Simulation summary

Compound; Symmetry; Functional; Remark; Result
cubic RaUN₃; Pm-3m; DFT (PBE); -; magnetic moment per atom 0.0 μ_B/atom
YZrPd2; Fm-3m; DFT (PBE); -; B0 110 GPa
monoclinic Ti₅Sn₂S₁₂; C2/m; HSE06 hybrid DFT; -; computed electronic band gap 0.7 eV
tetragonal AgIn₂AsTe₂; I-4m2; r2SCAN+rVV10; -; heat of formation -0.3 eV/atom
tetragonal Pb₂SnGeTe₄; P4/mmm; HSE06 hybrid DFT; -; computed electronic band gap 0.0 eV
orthorhombic Nd₂SnS₅; Pbam; HSE06 hybrid DFT; 4f levels left out; computed min. direct gap 0.72 eV
rhombohedral PbF₃; R-3; r2SCAN+rVV10; -; computed electronic band gap 2.7 eV
tetragonal Co₄RhH; I4/m; r2SCAN meta-GGA; -; "volumetric mass density 9.32 g/cc; E_hull (compound itself excluded from the hull) 73 meV atom⁻¹; cohesive energy per atom 4.38 eV/atom; density of states at the Fermi level 0.78 per eV per atom"